Calculated properties

compound & case & method & remark & result \\
\hline
a-Si2N2O slab carrying 1.7 NH2, 3.4 OH and 3.4 NH per nm² of surface & etch step (*NH)2(*O)Si(OH) + HF(g) + NH3(g) → (*NH)(*O)SiF(OH) + *NH2 + NH3(g) (HF breaking the Si-N back bond, with NH3 as the proton's relay), central Si with r(Si–O) = 1.62, 1.66 Å and r(Si–N) = 1.70, 1.73 Å before reaction, scissile bond 1.73 Å, A_cell = 1.18 nm² & HSE06-D3(BJ)//r²SCAN+rVV10 & not checked against measurements; its edge-sharing tetrahedra may be unusually reactive; one patch of a glass that a learned potential made; one site of one small amorphous model; the surface is metastable, as it has a lower form & reaction energy (from the separated reactants to the separated products) -1.09 eV; reaction energy (from the separated reactants to the adsorbed products, before desorption) -1.27 eV; desorption energy of the gaseous product 0.18 eV \\
silicon (001)-2x1 passivated with hydrogen except at the sites involved & reaction F* + H* → HF(g) (recombinative desorption) at facing atoms of two dimer rows (Si-F and Ge-H), lateral cell size 2.36 nm² & HSE06-D3(BJ)//r²SCAN+rVV10 with a ωB97M-V cluster correction & not checked against measurements; a state with two lone dangling bonds may have a lower, spin-polarized form & reaction energy (to the adsorbed products, before desorption) 3.04 eV \\
non-crystalline LaAlO3 & reaction Al-O + H2O → Al-OH + H-O of one molecule with one Al-O bond, search over bonds of this kind, lowest result & rev-vdW-DF2 on r²SCAN+rVV10 geometries & the same calculation in r2SCAN+rVV10 missed its lab check on reaction energies; a learned potential made the glass; the search is unsure in glasses with a metal; the attacked bond doesn't fully break; the energy may include a settling of the glass & reaction energy (from the free gas and the empty glass, negative if favourable) -1.32 eV \\
otherwise H-covered InN(0001) & reaction N2H4(g) + CH3* → N2H3* + CH4(g) (exchange with a surface group; the molecule's H atom bonds to the surface group's C atom, and the rest of the molecule stays on the surface) at a surface In atom, H on three top atoms in four, a neighbouring In bears H, 1.30 nm² cell & r²SCAN+rVV10 & not checked against measurements; its electronic state is in doubt & reaction energy (from the separated reactants to the separated products) -0.58 eV; desorption energy of the gaseous product 0.18 eV \\